BLYP gives a neutral Ta-site vacancy in TaNb4TiC3 [Cm] (36-atom cell) a density of states N(E) averaged over approximately E_F ± 0.4 eV of 0.586 states/eV per atom. LDA predicts that a neutral Cu-site vacancy (site 3 of 3) in TiCu7Al5 [C2] (26-atom cell) has a density of states N(E) averaged over approximately E_F ± 0.4 eV of 0.413 states/eV per atom.